First-principles data

DFT (r2SCAN) gives a Zn_Ga center (site 1 of 3) in monoclinic Ga₃Al₂As₅ (space group Cm) (1 in every 9 substituted) a lattice constant a of 6.946 Å, a lattice constant b of 4.012 Å, a lattice constant c of 16.50 Å, a mean distance from the doped site to its 4 nearest neighbours of 2.443 Å and a change in volume per atom of -0.222 %. DFT (PBEsol) predicts that GaB3P4 (space group P-43m) has a volume of 13.6 Å³ per atom.